First-principles data

Formula; System; Method; Remark; Thermochemical threshold E_th(0 K) [eV]
Rh(NH2)⁻ formation by electron attachment to gas-phase RhF(NH2) with loss of a neutral fluorine atom; -; CCSD(T)//ωB97X-D3(BJ); "not checked against measurements; a ground state's spin is unsure"; 3.35
ionizing electron–molecule collision e + Rh(C2H4) → C2H4 + Rh⁺ + 2e in the gas phase; -; r2SCAN-D4//ωB97X-D3(BJ); "not checked against measurements; an atom's spin-orbit lowering may be too small"; 9.62
gas-phase dissociative electron attachment e⁻ + InHEt → InH + C2H5⁻; -; PBE0-D3(BJ)//ωB97X-D3(BJ); not checked against measurements; 1.31
gas-phase dissociative electron attachment e⁻ + SnMe(NH2) → Sn(NH2)⁻ + CH3; -; ωB97M-V//ωB97X-D3(BJ); not checked against measurements; 1.95
reaction SiH(NH2)2(g) + e⁻ → SiH(NH2)(g) + NH2⁻(g); -; ωB97M-V//ωB97X-D3(BJ); not checked against measurements; 1.99
appearance of H⁺ from gaseous PH(OH) under electron impact (co-products: P(OH) + 2 e⁻); -; PBE0-D3(BJ)//ωB97X-D3(BJ); not checked against measurements; 16.67
gas-phase dissociative ionization e⁻ + EtCOOH → CH2C(O)OH⁺ (rearranged) + CH3 + 2 e⁻; parent molecule: propionic acid; ωB97M-V//ωB97X-D3(BJ); -; 11.84
ion-pair production in the gas phase (e + ZrH2Cl2 → ZrHCl2⁺ + H⁻ + e); -; PBE0-D3(BJ)//ωB97X-D3(BJ); not checked against measurements; 9.90
Ge⁺ + H⁻ ion-pair channel in gas-phase electron–GeH collisions; -; r2SCAN-D4//ωB97X-D3(BJ); not checked against measurements; 10.08
reaction InF2(g) + e⁻ → InF(g) + F⁻(g); -; ωB97M-V//ωB97X-D3(BJ); not checked against measurements; -0.78
the gas-phase dissociative electron attachment e⁻ + ZnMeBr → ZnMe⁻ + Br; -; PBE0-D3(BJ)//ωB97X-D3(BJ); not checked against measurements; 3.34
electron-impact cracking of Ni(PF3)3 gas to Ni(PF3)2⁺ + PF3 + 2e⁻; -; PBE0-D3(BJ)//ωB97X-D3(BJ); "not checked against measurements; the double hybrid and the other functionals disagree"; 8.80
gas-phase dissociative ionization e⁻ + TeH(NMe2) → Te(NMe2)⁺ + H + 2 e⁻; -; r2SCAN-D4//ωB97X-D3(BJ); not checked against measurements; 9.86
gas-phase dissociative electron attachment e⁻ + CF3OCF=CF2 → CF3O + C2F3⁻; parent molecule: perfluoro(methyl vinyl ether); CCSD(T)//ωB97X-D3(BJ); not checked against measurements; 2.42
gas-phase dissociative ionization e⁻ + Ru(CO)3(CNMe) → Ru(CO)2(CNMe) + CO⁺ + 2 e⁻; CNMe: methyl isocyanide; B2GP-PLYP-D3(BJ)//ωB97X-D3(BJ); not checked against measurements; 15.90
electron-impact cracking of IrCl(CO)2 gas to IrCl(CO)⁺ + CO + 2e⁻; -; r2SCAN-D4//ωB97X-D3(BJ); not checked against measurements; 12.07
gas-phase ion-pair formation e⁻ + In(MeCp) → In⁺ + MeCp⁻ + e⁻; -; PBE0-D3(BJ)//ωB97X-D3(BJ); not checked against measurements; 7.27
the gas-phase dissociative ionization e⁻ + AlH(nBu) → AlH + nBu⁺ (rearranged) + 2 e⁻; -; PBE0-D3(BJ)//ωB97X-D3(BJ); not checked against measurements; 8.92
reaction SiH2ClI(g) + e⁻ → SiHClI(g) + H⁻(g); -; ωB97M-V//ωB97X-D3(BJ); not checked against measurements; 3.04
gas-phase ion-pair formation e⁻ + InH3(SMe2) → InH2(SMe2)⁺ + H⁻ + e⁻; -; CCSD(T)//ωB97X-D3(BJ); not checked against measurements; 8.00
Ru(CO)4⁻ formation by electron attachment to gas-phase RuF(CO)4 with loss of a neutral fluorine atom; -; PBE0-D3(BJ)//ωB97X-D3(BJ); not checked against measurements; 1.46
dissociative ionization of gas-phase Si(O)H by electron impact to give SiH⁺ + O + 2e⁻; -; B2GP-PLYP-D3(BJ)//ωB97X-D3(BJ); not checked against measurements; 13.88
the gas-phase dissociative electron attachment e⁻ + MoOCl(OH) → MoCl(OH)⁻ + O; -; CCSD(T)//ωB97X-D3(BJ); "not checked against measurements; a large triples correction"; 5.26
reaction RhH(CO)(g) + e⁻ → Rh(CO)(g) + H⁻(g); -; CCSD(T)//ωB97X-D3(BJ); "not checked against measurements; some of this molecule's thresholds have a large triples correction"; 2.16